Calculated properties

DFT (PBE) gives monoclinic FeP4 [P21/c, #14] a minimum directional electron effective mass of 0.52 mₑ, a largest principal value of the conduction-band effective mass tensor of 4.72 mₑ, an electron density-of-states effective mass of 1.96 mₑ, a vertical energy gap from the conduction band edge to the next band up of 0.76 eV, a minimum CB to CB+1 separation ΔE_min around the CBM of 0.27 eV and a m_h* along the lightest direction of 0.63 mₑ.